DFT results

Formula; Symmetry; System; Theory; Remark; log₁₀ solubility of O (O/host atomic ratio) at 100 °C; log₁₀ solubility of O (O/host atomic ratio) at 400 °C; log₁₀ solubility of O (O/host atomic ratio) at 800 °C
tungsten nitride (WN); Pm-3m; O_i defect, O_N plus the kicked-out N atom, p_O2 = 1 bar, competing compounds not considered; r2SCAN+rVV10 on rescaled r2SCAN geometries; "not checked against measurements; the lowest interstitial has a host atom off its site, which may take a high barrier to reach; in the undisturbed crystal it would dissolve less, bind to vacancies much more strongly and perhaps move faster; beyond the dilute limit, so only a formal value"; 26.0; 12.4; 6.2
Re; P63/mmc; interstitial O, under 1 bar of O2, if no compound forms; r²SCAN; this method missed its lab check on heats of solution; -5.7; -5.3; -5.1